Simulation summary

5-layer stack of H-MoTe2 in AbA BcB CaC AbA BcB stacking, bottom-up stacking notation, uppercase anions by DFT (LDA) (remark: not checked against measurements) → valence-band maximum (VBM) vs. vacuum above the slab -5.074 eV, vacuum-aligned CBM (top-side vacuum reference) -4.393 eV
AbA CaC configuration of single-layer MoSSe atop single-layer WSe2 with the S face of the S-Mo-Se sandwich in contact, stacking written from the bottom layer up, anion sites capitalized, lattice mismatch fully accommodated by strain by DFT (LDA) (remark: not checked against measurements) → valence-band maximum (VBM) vs. vacuum above the slab -4.692 eV, vacuum-aligned CBM (top-side vacuum reference) -3.943 eV
a stack of MoSe2, MoSe2 and WSe2 (bottom to top) in AbA CaC BcB stacking, sites lettered from the bottom, anions in capitals, strained to a common lattice by rev-vdW-DF2 with spin-orbit coupling (remark: not checked against measurements) → E_VBM(K) − E_vac (top side) -5.090 eV, layer-projected weight of the valence band maximum (VBM) on layer 1 from the bottom 0.00 %, layer-projected weight of the valence band maximum (VBM) on layer 2 from the bottom 0.00 %, layer-projected weight of the valence band maximum (VBM) on layer 3 from the bottom 100 %, E_C − E_vac,top at 0.56 of the Γ→K path -4.121 eV, layer-projected weight of the conduction band minimum (CBM) on layer 1 from the bottom 25 %
5L MoS2 (AbA BaB AcA CbC BcB), bottom-up stacking notation, uppercase anions by HSE06 on r2SCAN+rVV10 geometries (remark: not checked against measurements) → zone-center VBM energy with the top-side vacuum level set to zero -5.798 eV, layer-projected weight of the valence band maximum (VBM) on layer 1 from the bottom 2 %, layer-projected weight of the valence band maximum (VBM) on layer 2 from the bottom 13 %, layer-projected weight of the valence band maximum (VBM) on layer 3 from the bottom 36 %, layer-projected weight of the valence band maximum (VBM) on layer 4 from the bottom 39 %, layer-projected weight of the valence band maximum (VBM) on layer 5 from the bottom 10 %
3-layer stack of GaS in AbbA CaaC AbbA stacking, bottom-up stacking notation, uppercase anions by r2SCAN+rVV10 (remark: not checked against measurements) → VBM relative to the vacuum level above (at 0.10 of the way from Γ to K) -6.047 eV, layer-projected weight of the valence band maximum (VBM) on layer 1 from the bottom 24 %, layer-projected weight of the valence band maximum (VBM) on layer 2 from the bottom 51 %, layer-projected weight of the valence band maximum (VBM) on layer 3 from the bottom 24 %, conduction band minimum at M relative to the top vacuum level -3.857 eV, layer-projected weight of the conduction band minimum (CBM) on layer 1 from the bottom 21 %
3R-type bilayer BN with stacking sequence Ab-Bc, biaxially strained by +2%, stacking written from the bottom layer up, anion sites capitalized by r2SCAN+rVV10 (remark: not checked against measurements) → E_VBM(K) − E_vac (top side) -6.040 eV, layer-projected weight of the valence band maximum (VBM) on layer 1 from the bottom 100 %, layer-projected weight of the valence band maximum (VBM) on layer 2 from the bottom 0.00 %, conduction band minimum at M relative to the top vacuum level -1.059 eV, layer-projected weight of the conduction band minimum (CBM) on layer 1 from the bottom 37 %, layer-projected weight of the conduction band minimum (CBM) on layer 2 from the bottom 63 %
a 5-layer stack of WS2 in AbA BaB AcA BaB AbA stacking, sites lettered from the bottom, anions in capitals by rev-vdW-DF2 (remark: not checked against measurements) → valence-band maximum (VBM) vs. vacuum above the slab -5.334 eV, vacuum-aligned CBM (top-side vacuum reference) -4.270 eV
5-layer stack of WSe2 in AbA BaB AcA CaC AcA stacking, bottom-up stacking notation, uppercase anions by rev-vdW-DF2 with spin-orbit coupling (remark: not checked against measurements) → zone-center VBM energy with the top-side vacuum level set to zero -5.049 eV, layer-projected weight of the valence band maximum (VBM) on layer 1 from the bottom 2 %, layer-projected weight of the valence band maximum (VBM) on layer 2 from the bottom 17 %, layer-projected weight of the valence band maximum (VBM) on layer 3 from the bottom 39 %, layer-projected weight of the valence band maximum (VBM) on layer 4 from the bottom 34 %, layer-projected weight of the valence band maximum (VBM) on layer 5 from the bottom 8 %